First-principles data

compound  space group  theory  density [g/cm³]  mean distance to the nearest neighbour [Å]  lattice constant a [Å]  lattice constant b [Å]  lattice constant c [Å]  mean distance from Sn to its 12 nearest neighbours [Å]
Ti6SnPb  Amm2  r2SCAN meta-GGA  7.036  2.822  4.761  5.765  10.54  2.956